First-principles data

Compound; System; Functional; Remark; Segregation energy from the same sort of site in bulk NiAl (negative if bound) (most stable site) [eV]
Ti substituting for Al at the Σ5 (310)[001] symmetric tilt grain boundary in CsCl-type NiAl; 1.29 solute atoms per nm²; RPBE; not checked against measurements; -0.23